At the DFT (LDA) level, MgZn₂S₃ (Immm) shows an energy of formation of -0.93 eV per atom. According to AM05, TaAl₄ (R-3m) has a computed band gap of 0.00 eV. According to DFT (r2SCAN), In5Sb3Te3 (Pmm2) has a computed band gap of 0.28 eV. According to DFT-PBEsol, SnGeSeTe (P4mm) has an elastic constant C44 of 4.28 GPa and a Poisson's ratio (Hill average) of 0.308.